Calculated properties

In0.125Ga0.875As0.1875Sb0.8125/Al0.5Ga0.5As0.25Sb0.75 on Al0.5Ga0.5As0.25Sb0.75(001)
functional: HSE06 with spin–orbit coupling
electron barrier from the first layer into the second: 0.506 eV
hole barrier from the first layer into the second: 0.300 eV
calculated first layer's gap: 0.451 eV
calculated second layer's gap: 1.26 eV

β-Ga2O3/β-Al1.25In0.25Ga0.5O3 interface on a (010) β-Ga2O3 substrate
functional: a dielectric-dependent hybrid with spin–orbit coupling
electron barrier from the first layer into the second: 0.751 eV
calculated first layer's gap: 5.04 eV
calculated second layer's gap: 5.92 eV

β-Al0.25In0.5Ga1.25O3/β-Al0.5In0.25Ga1.25O3 on β-Al0.25In0.25Ga1.5O3(010)
functional: a dielectric-dependent hybrid with spin–orbit coupling
electron barrier from the first layer into the second: 0.486 eV
calculated first layer's gap: 4.57 eV
calculated second layer's gap: 5.11 eV

β-In0.25Ga1.75O3/β-Al1.5Ga0.5O3 on β-Al1.25In0.25Ga0.5O3(010)
functional: a dielectric-dependent hybrid with spin–orbit coupling
electron barrier from the first layer into the second: 1.78 eV
calculated first layer's gap: 4.89 eV
calculated second layer's gap: 6.80 eV